Na1 O8 Se2 Tl1 [No. 12] was studied in r2SCAN meta-GGA, where its electric field gradient Vzz at Se equals -5.96 ×10²¹ V/m² and its EFG asymmetry parameter η at the Se site equals 0.28.